Calculated properties

PBE0-D3(BJ) predicts that the gas-phase reaction NbF4 → NbF3 + F has a Nb-F bond length to the leaving ligand in the reactant of 1.856 Å, a Wiberg-Mayer bond order to the leaving group (total) of 0.85, a relaxed force constant (1/compliance constant) of the scissile bond of 442 N/m, a net Bader charge on the leaving group in the reactant of -0.66 e and a vertical electronic dissociation energy (unrelaxed fragments) of 585 kJ mol⁻¹.
PBE0-D3(BJ) gives the gas-phase reaction NbF → Nb + F a Nb-F bond length to the leaving ligand in the reactant of 1.873 Å, a Wiberg-Mayer bond order to the leaving group (total) of 0.91, a relaxed force constant (1/compliance constant) of the scissile bond of 397 N/m, a net Bader charge on the leaving group in the reactant of -0.70 e and a vertical electronic dissociation energy (unrelaxed fragments) of 553 kJ mol⁻¹.